Computed values

- Cs2CoS2F (P-3m1), +2.25% strain along [0001], no Poisson relaxation: hybrid DFT (HSE06) calculated Eg^dir 2.250 eV, E(ε) − E(0) 3.558 meV/atom, uniaxial normal stress (compression negative) 2.258 GPa
- Hf3Cu2Zn (P4/mmm): PET-OMat-S (machine-learned potential) formation energy per atom -0.1 eV/atom
- Cu2Al2S3O (Pm): hybrid DFT (HSE06) calculated energy gap 1.8 eV
- Cd3Hg2S5 (R3m), under uniaxial strain of -3% in the [0001] direction: r²SCAN+D3(BJ) volume 25 Å³ per atom
- ScHBrI (R3m): rVV10 volume 22 Å³ per atom
- Ca2Rh3Ni (R-3m): DFT (r2SCAN) length of lattice vector a 5.308 Å, lattice constant c 12.47 Å, ρ 7.329 g cm⁻³, average nearest-neighbor distance 2.725 Å, minimum first-shell coordination distance d_min of Rh 2.582 Å, maximum first-shell Rh–neighbour separation r_max 2.654 Å
- GaAl5PAs5 (P3m1), (0001)-plane biaxial strain: +1.2%: evGW0@r²SCAN calculated energy gap 2.2 eV
- Ga4Al2As5Sb (P3m1): hybrid DFT (HSE06) (remark: without LO-TO splitting) highest Γ-point phonon frequency 386 cm-1
- PbGeSi3 (R3m): DFT (r2SCAN) (remark: doubtful; metallic, and in good metals electrons carry most of the heat; the lattice part leaves out scattering by electrons, so may be too high) lattice thermal conductivity at room temperature, averaged over x, y and z 17.13 W/(m K), κL perpendicular to c at room temperature 23.17 W/(m K), lattice thermal conductivity parallel to c (300 K) 5.049 W/(m K), mean κ_lat of the monoisotopic crystal at room temperature 18.30 W/(m K)
- FeB-type TiSi (Pnma): DFT (r2SCAN) calculated energy gap 0.0 eV [lab value: band gap = 0 eV (metallic, no gap)]
- TiAl6 (C2/m): hybrid DFT (HSE06) formation energy per atom -0.1 eV/atom
- VMoGe4 (C2/m): HISS (remark: without LO-TO splitting) highest Γ-point phonon frequency 310 cm-1